First-principles data

| crystal | space group | theory | remark | transverse speed of sound in a polycrystal [km/s] | elastic Debye temperature [K] |
|---|---|---|---|---|---|
| MgBe$_{3}$O$_{4}$ | Cm, no. 8 | LDA | - | 5.395 | 900.6 |
| HgZn$_{2}$S$_{2}$Se | Imm2, no. 44 | GGA-PBEsol | - | 2.032 | 241.9 |
| ZrTiZnN | P2/m, no. 10 | PET-OMat-S (machine-learned potential) | - | 3.452 | 463.4 |
| Tl$_{2}$GeSeTe | P2$_{1}$/m, no. 11 | GGA-PBEsol | - | 1.150 | 124.1 |
| MgCdHgS$_{3}$ | Imm2, no. 44 | GGA-PBEsol | - | 1.849 | 214.7 |
| LaGaSeS | Pm, no. 6 | GGA-PBEsol | - | 2.595 | 302.3 |
| Sn$_{3}$Ge$_{3}$SeS$_{3}$Te$_{2}$ | Cm, no. 8 | PET-OMAD-S (machine-learned potential) | - | 1.790 | 204.7 |
| Nb6PdPt | Pm-3 | PET-OMAD-S (machine-learned potential) | - | 2.613 | 339.9 |
| CsAg$_{2}$Cl$_{3}$ | Immm, no. 71 | GGA-PBEsol | - | 1.317 | 147.3 |
| FeSn$_{4}$ | I4/mmm, no. 139 | r²SCAN | - | 2.558 | 297.4 |
| K$_{2}$Li$_{2}$HfTe$_{4}$ | C222, no. 21 | GGA-PBEsol | - | 1.197 | 124.2 |
| BaSm$_{2}$O$_{3}$ | P$\bar{3}$m1, no. 164 | GGA-PBEsol | - | 2.756 | 357.1 |
| AlGaS2Te | Cc | PET-OMAD-S (machine-learned potential) | - | 2.275 | 256.1 |
| Fr3HBrCl | C2/m | GGA-PBEsol | - | 1.037 | 99.04 |
| Cs$_{4}$AgAuPAs | Cm, no. 8 | PET-MAD-S 1.6 (machine-learned potential) | - | 1.242 | 125.3 |
| NaLi$_{3}$H$_{4}$ | Pm$\bar{3}$m, no. 221 | GGA-PBEsol | - | 5.689 | 872.1 |
| BaFeSO | P2$_{1}$/m, no. 11 | GGA-PBEsol | doubtful: it relaxed to a cell whose proportions differ from the given one's by over 8% | 2.704 | 339.0 |
| MgCdSe$_{2}$ | P$\bar{4}$m2, no. 115 | GGA-PBEsol | - | 1.830 | 204.2 |
| SrNb2Se6 | C2/m | GGA-PBEsol | - | 1.506 | 165.1 |
| CdAlInGeSbAs$_{3}$ | P1, no. 1 | PET-OMat-S (machine-learned potential) | - | 2.294 | 250.8 |
| GaAlP$_{2}$ | R3m, no. 160 | GGA-PBEsol | - | 3.822 | 461.3 |
| Cu3PtNi2 | P3m1 | GGA-PBEsol | - | 2.653 | 387.9 |
| Rh$_{2}$Ir | Immm, no. 71 | GGA-PBEsol | - | 3.505 | 484.5 |
| Ti2TaW5 | C2/m | SevenNet-l3i5 (machine-learned potential) | - | 1.872 | 248.4 |
| Y$_{5}$ScWO$_{12}$ | P1, no. 1 | GGA-PBEsol | - | 3.504 | 496.0 |
| Al$_{3}$P$_{2}$As | I$\bar{4}$m2, no. 119 | GGA-PBEsol | - | 3.922 | 469.3 |
| NaBiHf2O6 | Imm2 | HISS+SOC | - | 3.169 | 443.1 |
| Bi$_{2}$ScAlO$_{6}$ | R3, no. 146 | MACE-MPA-0 (machine-learned potential) | - | 2.595 | 366.3 |
| CaAg$_{2}$SiSe$_{2}$S$_{2}$ | C2, no. 5 | MACE-MPA-0 (machine-learned potential) | - | 1.399 | 165.7 |
| Nb$_{4}$AsP$_{3}$ | C2, no. 5 | PET-OMAD-S (machine-learned potential) | - | 3.557 | 468.4 |
| Be2ZnCdSe4 | I-4 | PET-OMAD-S (machine-learned potential) | - | 2.514 | 304.6 |
| BaLaZn$_{2}$In$_{2}$ | P$\bar{3}$m1, no. 164 | HSE12 | - | 2.183 | 234.1 |